Calculated properties

Calculations on CuInSeS in I212121 with MPB, on r²SCAN with the gap of HSE06 yield a min. pitch of two adjacent waveguides operating at 1310 nm of 1054 nm.
Calculations on SrAl4O7 in C2/c (temperature: 300, mass of: Sr, mass: 20.0) with Boltzmann equation in r²SCAN, with Sr's mass set to 20 yield a κl,avg (300 K, BTE, r2SCAN, mass of one element modified) of 11.66 W m⁻¹ K⁻¹, a largest principal value of the r2SCAN BTE lattice thermal conductivity tensor at room temperature with the mass of one element artificially altered of 15.29 W m⁻¹ K⁻¹, a lattice thermal conductivity along the least conductive direction at room temperature (BTE, r2SCAN, one element's atomic mass modified) of 9.72 W m⁻¹ K⁻¹, a lattice thermal conductivity anisotropy κ_max/κ_min at room temperature with one element's mass changed (BTE, r2SCAN) of 1.57, an orientationally averaged lattice thermal conductivity κl at room temperature with monoisotopic elements and mass substitution on one species (Peierls–Boltzmann equation, r2SCAN) of 11.68 W m⁻¹ K⁻¹ and a mean phonon Γ/ω at room temperature (r2SCAN BTE, atomic mass of one species altered) of 1.00 %.
Calculations on Na2CuP in Cmcm with Boltzmann equation in r²SCAN yield a wave-like tunneling fraction of the lattice thermal conductivity at room temperature from the Boltzmann transport equation with r2SCAN of 7.13 %, a κL,max/κL,min at room temperature (r2SCAN, BTE) of 1.60, a lattice contribution to the thermal conductivity along the least conducting axis at room temperature, calculated by solving the BTE with the r²SCAN functional of 2.47 W m⁻¹ K⁻¹, a mean fractional phonon linewidth at room temperature from r²SCAN Boltzmann transport calculations of 2.57 % and an average κL (r2SCAN, 300 K) of 3.05 W m⁻¹ K⁻¹.
Calculations on K2NaGaAs2 in Ibam with r2SCAN yield an E_f of -0.65 eV/atom.
Calculations on IrO3 in R-3c with the Boltzmann equation for a metal (r²SCAN, scaled by Ziman's formula, with PBEsol's spin-orbit correction) yield a phonon contribution to the resistivity at 77 K from Ziman's formula with the r2SCAN functional and any spin-orbit coupling (SOC) correction of 2.92 uOhm cm.
Calculations on GeO in P212121 with AMSET without the carriers' screening of phonons (r²SCAN's bands fitted to HSE06's, with spin-orbit coupling) yield an AMSET hole drift mobility at T = 600 K of 9 cm²/(V s), a peak thermoelectric power factor (PF) for holes calculated with AMSET at 600 K of 4.8 μW/(cm K²), an AMSET-predicted Seebeck coefficient α at nh = 10¹⁹ cm⁻³ and T = 600 K of 372 uV/K, a p-type zT_max at 600 K for an assumed κ_lat of 0.23, a hole mobility μh at 600 K along the second-highest-mobility axis (AMSET) of 9 cm²/(V s) and a 1/τ_POP (holes, pure crystal, 600 K) of 165.7 per ps.
Calculations on Sr4GaSn3 in Pmm2 with r2SCAN yield an E_f of -0.74 eV/atom.
With r2SCAN, we obtain for the (0001) surface of Mg2RhSi in P63/mmc a surface energy σ of 0.83 J/m^2.
With r2SCAN, we obtain for Sr3(BO3)2 in R-3c a shear modulus of 21 GPa and an elastic modulus (E) of 57 GPa.
Calculations on Y2TeO6 in P212121 with r2SCAN yield a shear modulus of 68 GPa and an elastic modulus (E) of 175 GPa.
With r2SCAN, we obtain for SnGe2Si in P-4m2 a shear modulus of 47 GPa and an elastic modulus (E) of 114 GPa.
With r2SCAN, we obtain for Rh2HfSi in Fm-3m a mean atomic volume of 14.9 Å3/atom.
With r²SCAN+U, we obtain for Li4Ni3Mn(PO4)4 in Pm a bulk modulus B of 105 GPa.
With HSE06, we obtain for ZnBeGe2N4 in I-4 a calculated smallest direct band-gap energy Eg,dir of 3.83 eV.
Calculations on xanthiosite (Ni3(AsO4)2) with r²SCAN+U yield a density of 5.35 g/cm³ and an E_compound − E_competing phases of -23 meV atom⁻¹. Measurements on it find a density of 5.388 g/cm³ (xanthiosite, calculated from X-ray cell).
Calculations on Nb3BeC in Cmcm with linear response in r²SCAN yield a λep of 0.36.